DFT (r2SCAN) run on amorphous InGaZnO4, O atom (bonded to 2 Ga and 1 Zn at 1.85 to 1.93 Å), defect-free, quenched sample 5 (remark: such values missed their lab check; a learned potential made the glass) finished: quadrupole coupling C_Q of ¹⁷O = 5.76 MHz, field-gradient asymmetry η = 0.57
HSE06 on r2SCAN geometries run on amorphous Ga-Zn-O with Ga:Zn = 5:1, O atom (bonded to 2 Ga and 1 Zn; 3.34 Å from the defect) at interstitial H (charge +1; as a hydroxyl; nearest metals Ga at 2.3 Å, Ga at 2.4 Å, Ga at 2.5 Å, Ga at 2.5 Å and Ga at 3.1 Å) (remark: such values missed their lab check; a learned potential made the glass) finished: quadrupole coupling C_Q of ¹⁷O = 5.41 MHz
LAK on r2SCAN geometries run on amorphous multicomponent oxide with In, Ga and Zn cations in a mole ratio of 2:1:1, O atom (bonded to 1 Ga and 2 Zn; 3.26 Å from the defect) at interstitial H (charge +1; as a hydroxyl; nearest metals Zn at 2.5 Å, In at 2.7 Å, In at 2.8 Å, In at 3.2 Å and In at 3.2 Å) (remark: such values missed their lab check; a learned potential made the glass) finished: quadrupole coupling C_Q of ¹⁷O = 4.95 MHz
LAK on r2SCAN geometries run on amorphous multicomponent oxide with In, Ga and Zn cations in a mole ratio of 2:2:1, O atom (bonded to 1 In and 2 Ga; to 1 In and 3 Ga without the defect; 3.11 Å from the defect) at interstitial H (charge +1; as a hydroxyl; nearest metals In at 2.4 Å, In at 2.6 Å, Ga at 2.7 Å, In at 3.1 Å and In at 3.3 Å) (remark: such values missed their lab check; a learned potential made the glass; includes a lasting rearrangement of the glass) finished: quadrupole coupling C_Q of ¹⁷O = 4.05 MHz
HSE06 on r2SCAN geometries run on amorphous In-Ga-Zn oxide (In:Ga:Zn = 1:1:2), O atom (bonded to 2 In, 1 Ga and 1 Zn; 3.37 Å from the defect) at an O vacancy holding two H (charge +2; as one H on metal and a hydroxyl; the missing O was bonded to 2 In and 2 Zn; nearest metals Zn at 1.8 Å, In at 2.1 Å, In at 2.4 Å, Zn at 3.0 Å and Ga at 3.4 Å) (remark: such values missed their lab check; a learned potential made the glass; the sign means little, as η is near 1) finished: quadrupole coupling C_Q of ¹⁷O = -2.09 MHz
DFT (r2SCAN) run on amorphous multicomponent oxide with In, Ga and Zn cations in a mole ratio of 2:1:2, O atom (bonded to 2 In and 2 Zn at 1.91 to 2.26 Å), defect-free, melt-quenched sample 3 (remark: such values missed their lab check; a learned potential made the glass) finished: quadrupole coupling C_Q of ¹⁷O = 2.37 MHz, field-gradient asymmetry η = 0.70
DFT (r2SCAN) run on amorphous multicomponent oxide with In, Ga and Zn cations in a mole ratio of 3:1:1, O atom (bonded to 4 In; 3.59 Å from the defect) at an O vacancy (charge +2; the missing O was bonded to 3 In; nearest metals In at 2.6 Å, In at 2.6 Å, In at 2.7 Å, In at 3.1 Å and In at 3.5 Å) (remark: such values missed their lab check; a learned potential made the glass) finished: quadrupole coupling C_Q of ¹⁷O = -2.28 MHz, field-gradient asymmetry η = 0.68